Computed values

We ran HSE06-D3//r2SCAN+rVV10 on HNMe2 adsorbed on chlorinated α-Al2O3(0001), with 5.1 terminal Cl and 5.1 bridging OH per nm² (coverage 0.73 per nm², reacted: C2H8N (with H from the surface, unbound)) (remark: not checked against measurements; other products may be lower) and found that its E_ads for reactive adsorption from the gas phase (negative if exothermic) is -2.10 eV.
We ran ωB97M-V//r2SCAN+rVV10 on CF2/GaN(0001), H on 3/4 of the outermost Ga atoms (coverage 0.95 per nm², reacted: CHF2 (with H from the surface, on Ga)) (remark: not checked against measurements; the slab has an unscreened polarization field; other products may be lower) and found that its E_ads for reactive adsorption from the gas phase (negative if exothermic) is -2.68 eV.
We ran rev-vdW-DF2//r2SCAN+rVV10 on AlEt3 adsorbed on Si(100)-(2×1), with one F on each dimer atom (coverage 0.85 per nm², reacted: split into AlC4H10F (with F from the surface, on F) and C2H5 (on Si), 1 Al-C bond opened) (remark: not checked against measurements; counts from the monomer, though the vapour can be largely dimers; other products may be lower) and found that its E_ads for reactive adsorption from the gas phase (negative if exothermic) is -2.29 eV.
When SiH2I2 adsorbed on bare β-Si3N4(0001) (coverage 0.67 per nm², reacted: split into SiH2I (on N and Si) and I (on Si), 1 I-Si bond opened) is calculated with RPBE-D3//r2SCAN+rVV10 (remark: not checked against measurements; the surface is metastable, as it has a lower form; other products may be lower), the E_ads for reactive adsorption from the gas phase (negative if exothermic) is -3.44 eV.